Calculated properties

compound  space group  case  functional  remark  mean work function φ (upper and lower surfaces) [eV]
CuAl2  I4/mcm  free-standing 1.12 nm thick (101) film, 18 atomic layers, both faces Al-terminated and cut 0.34 Å above the next Cu layer, with 4.3 Cl atoms/nm² adsorbed in an ordered layer on the top face  RPBE on rescaled r2SCAN geometries  this method missed its lab check on elements' work functions  4.62